First-principles data

the gas-phase reaction GaMe2(StBu) → GaMe2 + StBu was studied in PBE0-D3(BJ), where its d(Ga-S) to the leaving ligand in the reactant equals 2.196 Å, its cumulative Wiberg-Mayer bond order of the leaving ligand to the remaining fragment equals 1.13, its relaxed force constant of the bond that breaks equals 200 N/m, its QTAIM charge of the leaving ligand in the reactant equals -0.48 e and its non-ZPE-corrected dissociation energy to fragments in their unrelaxed geometries equals 359 kJ/mol.